{"formula": "AgPtGa8", "sg": "C222", "xc": "PET-OMat-S (machine-learned potential)", "remark": "doubtful: the cell and its end members may not have kept one structure", "ΔE_mix vs. Ccce PtGa4 and Ccce AgGa4 [meV atom⁻¹]": 3.072}